When CrUBa2O6 (P4/mmm) (ordering with P4/mmm symmetry, 33% of pairs unlike) is calculated with DFT (PBEsol), the net magnetic moment μ is 0.40 μB/atom. When Zr3VHfS10 (P3m1) is calculated with HSE06+D3(BJ), the net magnetic moment μ is 0.07 μB/atom. When Co7Rh5 (P3m1) is calculated with hybrid DFT (HSE06), the net magnetic moment μ is 1.48 μB/atom. When H4FeNBr3 (P63) is calculated with PBEsol+SOC, the net magnetic moment μ is 0.44 μB/atom.